Computed values

* LaHg2, film, in (11-20) orientation,, about 8 Å thick, with Cu for the outermost Hg: DFT-LDA DOS near EF (about ±0.2 eV) 0.918 states/eV per atom
* HfPd5Cu2 in I4/mmm, (100) surface, 10.0 Å film: HSE06 hybrid DFT DOS near EF (about ±0.2 eV) 0.196 states/eV per atom
* rhombohedral trinickel disulphide, (0001) surface, 4.7 Å film: r2SCAN meta-GGA DOS near EF (about ±0.2 eV) 1.161 states/eV per atom
* Ba9In4 in I4/m, (101) surface, 16.2 Å film: r2SCAN meta-GGA DOS near EF (about ±0.2 eV) 1.046 states/eV per atom
* La6In2Sb in P-62m, (10-10) surface, 15.1 Å film: HSE06 hybrid DFT DOS near EF (about ±0.2 eV) 1.180 states/eV per atom
* TiMo4S8Se2 in Cm, two-dimensional crystal, 2 layers: rVV10 DOS near EF (about ±0.2 eV) 0.330 states/eV per atom
* Ca3Pd4Sn2 in C2/m, (010) surface, 9.0 Å film: r²SCAN+SOC (remark: doubtful) DOS near EF (about ±0.2 eV) 0.575 states/eV per atom
* Ru2PtNiAl4 in R-3m: r²SCAN+rVV10 DOS near EF (about ±0.2 eV) 0.364 states/eV per atom
* BaPtIn3 in P4/nmm: r²SCAN+SOC (remark: doubtful) DOS near EF (about ±0.2 eV) 0.547 states/eV per atom
* ordered Mg0.2Zn0.8Sc in P4/mmm: HSE06 hybrid DFT DOS near EF (about ±0.2 eV) 0.597 states/eV per atom
* Pt2B, film, in (010) orientation,, about 8 Å thick, with Ni for the outermost Pt: HSE06 hybrid DFT DOS near EF (about ±0.2 eV) 0.259 states/eV per atom
* Ta2Fe3Co, film, in (10-10) orientation,, about 12 Å thick (on the ordered crystal's own axes), with Ru for the outermost Fe: HSE03 DOS near EF (about ±0.2 eV) 0.670 states/eV per atom, spin polarization near the Fermi level 19.42 %, highest spin moment of any atom 3.067 Bohr magnetons